ZrSSe (space group No. 160) by rev-vdW-DF2 -> mean atomic volume 24 Å^3/atom
scheelite scandium orthovanadate by DFT (PBEsol) (remark: doubtful) -> hole effective mass (harmonic mean over directions) 1.745 m0
CBrN (space group I4mm) by TASK -> electron band mass 0.98 m0
CsFe2P2 (space group I4/mmm), on the lattice of CsFe2As2 by DFT (PBEsol) -> density of states within about 0.2 eV of the Fermi energy 1.001 states/eV per atom, spin polarisation near the Fermi level -20.28 %, shear modulus (VRH average) 22.76 GPa, Hill-averaged Young's modulus 54.61 GPa, elastic stiffness c11 59.47 GPa, elastic stiffness c12 5.55 GPa
FePt6Ni (space group No. 123) by DFT (PBEsol) -> density of states within about 0.4 eV of the Fermi energy 1.245 states/eV per atom, spin polarisation near the Fermi level -15.97 %, largest on-site spin moment 3.142 μB
Zr4N2O5 (space group No. 108), under biaxial strain of +2% in the (110) plane by r2SCAN meta-GGA -> strain along the (110) plane normal -1.531 %
tungsten sulfide tetrabromide (WSBr4) (space group No. 2) by HSE06+D3 -> calculated VBM–CBM gap 2.2 eV
GeSi10C3 (space group No. 160) by DFT-LDA -> calculated VBM–CBM gap 0.0 eV